First-principles data

Formula & Symmetry & Case & Theory & Remark & Formation enthalpy [eV] \\
\hline
InZnCsCl6 & P312 & neutral F in an interstitial position, 27-site supercell, all Δμ = 0 relative to the elemental phases & mBEEF & doubtful: it includes the strain energy of another functional's geometry & -1.13 \\
V4SbSe8 & I-4m2 & neutral H in an interstitial position, 26-site supercell, all Δμ = 0 relative to the elemental phases & r2SCAN & doubtful: it includes the strain energy of another functional's geometry & 0.70 \\
Mg2SiTe4 & I-42m & neutral Si vacancy, 56-atom cell, from the pure elements & HSE06 & doubtful: it includes the strain energy of another functional's geometry & 3.28 \\
CoCrHf & Amm2 & neutral Hf vacancy defect (next to 5 Co, 7 Cr and 4 Hf), 36-site supercell, all Δμ = 0 relative to the elemental phases & HSE06 & doubtful: it includes the strain energy of another functional's geometry & 3.44 \\
MnYGe & Pnma & neutral Mn vacancy defect, 24-site supercell, all Δμ = 0 relative to the elemental phases & PET-OMat-S (machine-learned potential) & - & 0.65 \\
Ga3In4Sb7 & Cm & neutral Sb-on-Ga antisite (site 1 of 3), 42-site supercell, all Δμ = 0 relative to the elemental phases & HSE06 & doubtful: it includes the strain energy of another functional's geometry & 1.54 \\
Cu8In3Sn & P3m1 & neutral In vacancy (next to 12 Cu and 4 In), 36-atom cell, from the pure elements & LDA & doubtful: it includes the strain energy of another functional's geometry & 0.54 \\
Nb2ScSi2 & P4/mbm & neutral Nb-on-Sc antisite, 30-site supercell, all Δμ = 0 relative to the elemental phases & r2SCAN & - & 0.15 \\